Calculated properties

With r²SCAN, we obtain for Zn₂GaSn (I4̄2d, #122) a ρλ along the worst axis of 48.8 ×10⁻¹⁶ Ω m².

With r²SCAN, we obtain for LaY₃Ag₄ (P4/mmm, #123) an atomic volume of 24.8 Å3/atom.

With r²SCAN, we obtain for SrRuO₃ (Cmmm, #65) a DOS at the Fermi level of 0.27 per eV per atom.

With r²SCAN, we obtain for Ba3Pd7Ag2 (R-3m) a C11 of 130 GPa, a C12 of 70.9 GPa, a C13 of 57.5 GPa, a C33 of 146 GPa, a C44 of 27.7 GPa and a C14 of 7.7 GPa.